First-principles data

With ωB97M-V/SMD//B3LYP-D4, we obtain for the intermediate in the aqueous cleavage of the Ge-Ge bond of GeH2(GeH3)-GeH3 (a cluster model of germanium) by OH⁻ (4 further explicit waters, etchant at 1 mol/L, direct path with no adduct; at this point: with the bond broken and a new group on the center) an IAO partial charge of the central Ge of 0.68 e, an IAO atomic charge on the departing Ge atom of -0.38 e and a Wiberg bond order of the new Ge–O bond of 0.71.
Calculations on OH⁻ attack on a Ti(OH)2F-OTi(OH)3 cluster representing TiO2 with Ti–O bond rupture in aqueous medium (with 3 extra water molecules treated explicitly, 1 mol L⁻¹ etchant, via hydrolysis) with r²SCAN-D4/SMD//B3LYP-D4 (remark: this method missed its lab check; includes the metal's uptake of water; the metal may hold too few waters; forms with a further bridge, which can be much lower, were left out) yield a ΔG of the reactant complex vs. separated reactants (25 °C) of -50.5 kJ/mol and a Gibbs free energy of activation for Ti–O bond cleavage at 25 °C relative to the separated reactants of -19.8 kJ/mol.
Calculations on the reaction (CH3)2NNH2* → N(CH3)2* + NH2* on Ru(0001) precovered with 2.9 tmm per nm² (1.02 nm² cell, tmm: trimethylenemethane) with harmonic transition-state theory on optB88-vdW//rev-vdW-DF2 (remark: the same calculation in rev-vdW-DF2 missed its lab check on clean surfaces' barriers; may be too fast, as any rise to the separated fragments isn't counted) yield a log10 of the rate constant of the forward reaction in s⁻¹ at 200 °C of 7.7, a log10 of the rate constant of the forward reaction in s⁻¹ at 300 °C of 8.5 and a log10 of the rate constant of the forward reaction in s⁻¹ at 400 °C of 9.1.
Calculations on a free-standing (101) film of 6 cation layers cut from tetragonal (P42/nmc) Hf0.5Zr0.5O2 (indexed on a 3.6 × 3.6 × 5.2 Å cell, Hf and Zr in alternate planes, 1×2 cell, bare, doped with 2 La for Hf and 1 O vacancy per 90 Å² cell, dopants in the middle layers) with one-shot HSE06 on r²SCAN+rVV10 orbitals and geometries (remark: not checked against measurements; the doped film is only metastable; the k-mesh can miss a band edge) yield an IP at the higher-vacuum-level face (pre-doping) of 7.83 eV, an E_vac − E_VBM at the face with the lower vacuum level before doping of 7.79 eV, an EA on the side with the higher vacuum level before dopant incorporation of 2.48 eV, an EA of the face with the lower vacuum level before doping of 2.44 eV and a calculated band gap Eg (counting any surface states) of 5.35 eV.
Calculations on the ligand-exchange pathway from MoF6 + In(CH3)3 to Mo(CH3)F5 + In(CH3)2F in the gas phase with ωB97M-V//ωB97X-D3(BJ) (ωB97X-V for some structures) yield a κ_Eckart (highest TS, 100 °C) of 1, a κ_Eckart (highest TS, 200 °C) of 1, a κ_Eckart (highest TS, 300 °C) of 1 and a κ_Eckart (highest TS, 400 °C) of 1.
Calculations on the reaction Hf(NH2)(Cp)* → Hf(NH2)* + (Cp)* on Hf/N-terminated HfN(100) with harmonic transition-state theory on r²SCAN+rVV10//rev-vdW-DF2 (remark: the same calculation in rev-vdW-DF2 missed its lab check on barriers; the saddle has no imaginary mode on a rigid slab; close to its periodic image, so may depend on the cell's size; DFT didn't follow the whole path) yield a log10 of the rate constant of the forward reaction in s⁻¹ at 200 °C of -5.5, a log10 of the rate constant of the forward reaction in s⁻¹ at 300 °C of -2.3, a log10 of the rate constant of the forward reaction in s⁻¹ at 400 °C of 0.0 and a log10 of the reverse reaction rate per site in s⁻¹ at unit coverages and 300 °C of 7.5.
With RPBE//rev-vdW-DF2, we obtain for the reaction Al(CH3CH(CH2)CH3)(CH3O)* → Al(CH3CH(CH2)CH3)* + CH3O* on Al-terminated D023-ZrAl3(110) an activation energy (Ea) relative to the adsorbed reactant state of 0.64 eV.
With PBEsol + non-self-consistent spin-orbit coupling on rescaled r²SCAN geometries, we obtain for a free-standing 0.49 nm thick (0001) film of Ta2N in P-3m1 (3 atomic layers, both faces Ta-terminated and cut 1.26 Å above the next N layer, 300 K, current along [11-20]) (remark: not checked against measurements) a conductance per unit width in the ballistic limit (Fermi energy shifted by -0.2 eV) of 5.25 G₀/nm, a conductance per unit width in the ballistic limit (Fermi energy shifted by -0.1 eV) of 5.15 G₀/nm, a conductance per unit width in the ballistic limit (Fermi energy shifted by +0.1 eV) of 5.77 G₀/nm and a conductance per unit width in the ballistic limit (Fermi energy shifted by +0.2 eV) of 6.07 G₀/nm.
Calculations on H2O adsorbed on η2-CuAl(001) terminated by Al and Cu (axes b < c < a) with RPBE//rev-vdW-DF2 (remark: the same calculation in rev-vdW-DF2 missed its lab check on binding energies) yield a G_ads (harmonic), 10 Pa, 200 °C of 0.70 eV, a G_ads (harmonic), 10 Pa, 300 °C of 0.92 eV and a G_ads (harmonic), 10 Pa, 400 °C of 1.14 eV.
Calculations on the reaction Rh(EtCp)(chd)(g) + 7 NH3(g) → Rh(s) + C6H6(g) + 7 HCN(g) + 25/2 H2(g) (chd: 1,3-cyclohexadiene) with rev-vdW-DF2 (remark: this method missed its lab check, putting depositions too far uphill) yield a reaction energy (electronic) of 15.12 eV, a Gibbs reaction energy at 200 °C, all gases at 1 bar each of 4.20 eV, a Gibbs reaction energy at 300 °C, all gases at 1 bar each of 2.52 eV and a Gibbs reaction energy at 400 °C, all gases at 1 bar each of 0.82 eV.
Calculations on an O atom (bonded to 3 In at 2.04 to 2.17 Å) in amorphous indium-zinc oxide (2:1 In:Zn) (pristine structure from quench run 4) with r²SCAN with semicore states (remark: such values missed their lab check; a learned potential made the glass) yield an electric quadrupole coupling constant C_Q of the O-17 nucleus of 4.09 MHz.
Calculations on a free-standing 1.08 nm thick (0001) film of Os in P63/mmc (5 atomic layers, with 7.7 N atoms/nm² adsorbed in an ordered layer on the top face) with PBEsol on rescaled r²SCAN geometries (remark: not checked against measurements) yield a surface binding energy per adsorbed N atom with respect to ½ N2 (negative if favourable, not ZPE-corrected) of -0.96 eV.
Calculations on H2 on unpassivated, bare Ni(111) (not dissociated, surface concentration 1.20E14 cm-2) with RPBE (remark: the same calculation in r2SCAN+rVV10 missed its lab check; partly dissociated, with a bond stretched by over 18%; at best metastable, as a reacted form is lower in r2SCAN+rVV10) yield an E_slab+ads − E_slab − E_ads,free of -0.03 eV.
Calculations on the gas-phase reaction IrHBr2 → IrBr + HBr with CCSD(T)//PBE0-D3(BJ) (remark: not checked against measurements; spin-orbit coupling is treated only roughly; the program warned about an electronic state) yield a reaction enthalpy change, ΔH_rxn (298 K) of 252.7 kJ/mol.
Calculations on a 6-atom Au cluster on bare rutile TiO2(110) (unreacted with the surface) with PBEsol (remark: the same calculation in r2SCAN+rVV10 missed its lab check; depends on the slab's thickness) yield a total energy difference, heaped or upright configuration minus flat-lying configuration of -0.32 eV.
With r²SCAN-D4//ωB97X-D3(BJ), we obtain for the gas-phase protolysis Sc(MeCp)3 + CH3OH → Sc(CH3O)(MeCp)2 + MeCpH (MeCpH: 1-methylcyclopentadiene) (remark: the same calculation in ωB97M-V missed its lab check on transition metals' reaction enthalpies) an enthalpy change from reactants to products at 298 K of -55.2 kJ/mol.
Calculations on the Nb-vacancy pair (Nb_Zr–v_O) in monoclinic zirconia in P21/c (charge -1, spin 1, on the O site with 4 Zr at a mean 2.21 Å, about C1 symmetry, nucleus: Zr with 6 O at 2.08 to 2.20 Å, 3.31 Å from the atom with the most spin) with DD-PBE0 on HSE06 geometries (remark: hardly checked against measurements for such a metal; the isotropic part lacks core polarization) yield a ⁹¹Zr anisotropic hyperfine coupling constant b (A∥ = a + 2b) of 1.47 MHz.
With rev-vdW-DF2, we obtain for C2H5/Ir(111) with 1.9 EtCp nm⁻² preadsorbed (1.61 nm² of surface per periodic cell) a closest C(ads)–Ir(surf) contact of 2.13 angstrom, a longest carbon-hydrogen bond length in the adsorbate of 1.11 angstrom and a C-C bond length of the adsorbed species of 1.52 angstrom.
Calculations on the overall reaction 5 Mo(CO)6(g) + 3 SiH4(g) ⟶ Mo5Si3(s) + 30 CO(g) + 6 H2(g) with ωB97M(2) with measured sublimation enthalpies and rev-vdW-DF2's formation energy of the solid (remark: the same calculation in ωB97M-V missed its lab check) yield a change in enthalpy on reaction, ΔH, at 298 K of 11.61 eV.
With RPBE on r²SCAN geometries, we obtain for Y incorporated on the Pd sublattice in palladium silicide in P-62m (lowest-energy inequivalent site, rich limits bounded by the elemental phases or spontaneous vacancy formation, competing compounds not considered) (remark: not checked against measurements) a solution energy of Y under Pd-rich conditions, relative to bulk Y of -0.58 eV and a solution energy of Y under Si-rich conditions, relative to bulk Y of -1.58 eV.
Calculations on the Be-P pair (Be_Si–P_C) in 4H-silicon carbide (4H polytype, charge -1, on the Si site with 4 C at 1.89 to 1.90 Å and the C site with 4 Si at 1.89 Å, atom: P with 1 Be at 2.05 Å and 3 Si at 2.14 Å, part of the defect) with PBEsol ΔSCF on r²SCAN geometries (remark: such values missed their lab check, which had only other elements) yield a P 2p core-level shift with respect to P_Si in the +1 charge state of -4.22 eV.
With r2SCAN, we obtain for Nb on Sn's site next to a vacancy of Sn in rutile SnO2 in P42/mnm (in its lowest form at each charge) (remark: not checked against measurements) a V_rel (q = -3, EF = VBM) of 7.7 Å³, a V_rel (q = -3, EF = CBM) of -18.0 Å³, a ∂E^f/∂ε_biax, (001) plane, tensile ε > 0, q = -3, EF = VBM of -188 meV/% and a ∂E_form/∂ε for [100] uniaxial loading with free lateral relaxation, tensile strain positive, charge -3, Fermi energy at the VBM of -38 meV/%.
Calculations on InP (space group F-43m) doped with 6.1×10²⁰ cm⁻³ Al occupying 3.12% of the In sublattice (ordered neutral dopants, r2SCAN+rVV10 lattice parameters of the pristine host, spin-orbit coupling neglected) with r2SCAN (remark: not checked against measurements) yield an impurity scattering potential for electrons (rms matrix element times cell volume) at q = 0.93 Å⁻¹ and 0.90 eV from the conduction band edge of 31 eV Å³.
Calculations on the ligand transfer O* + PF5 → O-PF4* + F*, which hands F to a top Si atom (originally bonded to 4 O) on a-SiO2 with free OH at 1.4 per nm² (simulation cell with a 1.45 nm² cross-section parallel to the surface) with r²SCAN+rVV10 (remark: one patch of a glass that a learned potential made; the site is in a strained three-membered ring; the surface is metastable, as it has a lower form) yield a Bader charge on the reacting Si atom in the transition state of 3.33 e, a Bader charge on the reacting O atom in the transition state of -1.62 e, a Bader charge on the reacting P atom in the transition state of 3.99 e and a Bader charge on the reacting F atom in the transition state of -0.84 e.
Calculations on an O atom (bonded to 3 Al at 1.76 to 1.86 Å; 3.3 Å from the defect's centre; 1.7 Å into the amorphous Al2O3 from the interface) at a Ga dangling bond (backed by three As) with added F (charge 0; 0.6 Å into the In0.5Ga0.5As from the interface) in a stack of Al2O3 on (110)-oriented In0.5Ga0.5As with HSE06 ΔSCF (remark: atoms' shifts narrowly missed their lab check; one small model of the interface; the alloy is an ordered stand-in) yield an O 1s binding energy shift relative to the average inside the defect-free amorphous Al2O3 of -0.76 eV.
With PBEsol ΔSCF on r²SCAN+rVV10 geometries, we obtain for a C atom (in C2H6Ga; bonded to 3 H and Ga; one of 2 alike) of reacted GaMe3 (split into C2H6Ga (on As) and CH3 (on Ga)) on clean In0.5Ga0.5As(110) surface (θ = 0.69 nm⁻²) (remark: its lab check passed, but had no case like this; the alloy is an ordered stand-in; other products may be lower) a C 1s BE (vs. E_vac of the adsorbate-free surface, one-point calibration to experiment) of 288.70 eV.
Calculations on the aqueous reaction Si(OH)3-OH + HF2⁻ (Si–O bond scission) (explicit solvation by 6 further H2O, 1 mol dm⁻³ etchant, by an associative mechanism) with ωB97M-V/C-PCM//B3LYP-D4 (remark: this method missed its lab check) yield a ΔG of the reactant complex vs. separated reactants (25 °C) of 16.1 kJ/mol, a free energy of the Si–F bond-forming transition state TS1 relative to the isolated reactants at 25 °C of 54.1 kJ/mol, a G_rel of the 1st intermediate (adduct, T = 25 °C, referenced to separated reactants) of 43.2 kJ/mol, a relative Gibbs energy of the adduct INT2 (25 °C, separated reactants as zero) of 25.0 kJ/mol, a Gibbs free energy of TS3 (Si-O bond cleavage) relative to the separated reactants at 25 °C of 25.5 kJ/mol and a Gibbs free energy of the product complex relative to the separated reactants at 25 °C of -5.7 kJ/mol.
With PBEsol, we obtain for an isolated aluminum adatom on the (110) surface of molybdenum subjected to 3% tensile biaxial strain (remark: not checked against measurements) a lowest hopping diffusion barrier of 0.468 eV.
Calculations on a free-standing (101) film of 5 cation layers cut from tetragonal (P42/nmc) HfO2 (indexed on a 3.6 × 3.6 × 5.2 Å cell, with 2 H2O taken up on each face per 45 Å² cell) with PBEsol on r²SCAN+rVV10 geometries (remark: the same calculation in r2SCAN+rVV10 missed its lab check; the bare film is only metastable; it may have no barrier to the lower form; only metastable) yield an adsorption energy per H2O relative to the bare film (negative if favorable) of -1.470 eV.
With G0W0@ωB97X-D3(BJ)//ωB97X-D3(BJ), we obtain for gaseous PCl2(OiPr) (name: dichloro(isopropoxy)phosphine) an IE of occupied level 1, numbered from the top with degenerate levels merged of 10.2 eV, an IE of occupied level 2, numbered from the top with degenerate levels merged of 11.3 eV, an IE of occupied level 3, numbered from the top with degenerate levels merged of 11.5 eV, an IE of occupied level 4, numbered from the top with degenerate levels merged of 12.1 eV, an IE of occupied level 5, numbered from the top with degenerate levels merged of 12.2 eV and an IE of occupied level 6, numbered from the top with degenerate levels merged of 12.6 eV.
With PBEsol on r²SCAN geometries, we obtain for an extra Ru atom in amorphous WO3 (mean over cells' lowest sites) (remark: not checked against measurements; a learned potential made the glass) a transition level ε(+3/+4) measured from the VBM of 1.37 eV.
Calculations on the protonolysis reaction SiH(CH3)3(g) + CH3CH2OH(g) → SiH(CH3)2(OCH2CH3)(g) + CH4(g) with CCSD(T)//ωB97X-D3(BJ) yield an enthalpy change from reactants to products at 298 K of -107.8 kJ/mol.